First-principles data

[Cd(C$_4$H$_5$O$_6$)(H$_2$O)$_6$]+ (solvent: water), capped trigonal prismatic, singlet, ligand bound by 1 carboxyl O, protonated at alcohol O ×2 and carboxyl O; ligand, in any protonation state: L-tartrate
functional: B3LYP-D4/C-PCM with no outer waters
r(Cd–O_carboxyl): 2.293 angstrom
shortest Cd–O(aqua) bond length: 2.381 angstrom
Cd–H2O bond length (max): 2.476 angstrom